Simulation summary

- monoclinic NaSiBO4 (Cc): DFT (r2SCAN) ρ 2.90 g cm⁻³, cohesive energy E_c 6.04 eV atom⁻¹
- monoclinic Y2C3Te (C2/m): r²SCAN+rVV10 ρ 4.90 g cm⁻³, energy above the convex hull of competing phases 138 meV/atom, cohesive energy E_c 6.39 eV atom⁻¹
- cubic CaNiSi (calcium nickel silicide) (P2_13): DFT (r2SCAN) ρ 3.72 g cm⁻³, energy above the convex hull of competing phases 14 meV/atom, cohesive energy E_c 4.38 eV atom⁻¹, DOS(E_F) 0.20 per eV per atom
- tetragonal intermetallic Pd5Au4Sn (P-4m2): DFT (r2SCAN) ρ 14.57 g cm⁻³, energy above the convex hull of competing phases 8 meV/atom, cohesive energy E_c 3.98 eV atom⁻¹, DOS(E_F) 0.23 per eV per atom